{"compound": "half-Heusler HfRhAs", "method": "GAM", "harmonic average of the effective mass of holes over crystal directions [m_0]": 0.230, "G_H [GPa]": 52.10, "Young's modulus E in the Hill approximation [GPa]": 138.5, "elastic modulus C11 [GPa]": 178.6, "elastic modulus C12 [GPa]": 113.1}
{"compound": "monoclinic CdGeBr4", "space_group": "No. 12", "method": "HSE06", "remark": "doubtful", "harmonic average of the effective mass of holes over crystal directions [m_0]": 1.224}
{"compound": "rhombohedral ScHI2", "space_group": "No. 160", "method": "LDA", "harmonic average of the effective mass of holes over crystal directions [m_0]": 1.335}
{"compound": "trigonal Sr3SSe2", "space_group": "No. 164", "method": "WC", "harmonic average of the effective mass of holes over crystal directions [m_0]": 0.480}
{"compound": "RbCdInCl6", "space_group": "P312", "method": "r2SCAN", "remark": "doubtful", "harmonic average of the effective mass of holes over crystal directions [m_0]": 7.533}
{"compound": "Sr3Al2O6", "space_group": "I4/mmm", "method": "r2SCAN", "harmonic average of the effective mass of holes over crystal directions [m_0]": 1.093}
{"compound": "monoclinic NaCu3ZrTeSeS2", "space_group": "No. 8", "method": "r2SCAN", "harmonic average of the effective mass of holes over crystal directions [m_0]": 0.685, "G_H [GPa]": 21.47, "Young's modulus E in the Hill approximation [GPa]": 54.88, "Poisson's ratio ν_H in the Hill approximation": 0.278, "isotropic aggregate V_P [km/s]": 3.841, "speed of sound (shear waves, polycrystal) [km/s]": 2.129}
{"compound": "tetragonal Ag4BiSb3O4S4", "space_group": "No. 107", "method": "OFR2", "harmonic average of the effective mass of holes over crystal directions [m_0]": 0.386}
{"compound": "HgZnS2", "space_group": "Pmn21", "method": "PBEsol", "remark": "doubtful", "harmonic average of the effective mass of holes over crystal directions [m_0]": 0.196}
{"compound": "monoclinic MgPbBr4", "space_group": "No. 10", "method": "LDA", "harmonic average of the effective mass of holes over crystal directions [m_0]": 0.984}
{"compound": "monoclinic HgIn2PbI4", "space_group": "No. 12", "method": "PBEsol", "harmonic average of the effective mass of holes over crystal directions [m_0]": 0.299}
{"compound": "monoclinic Cs2Ga2As2O", "space_group": "No. 12", "method": "LDA", "remark": "doubtful", "harmonic average of the effective mass of holes over crystal directions [m_0]": 0.380}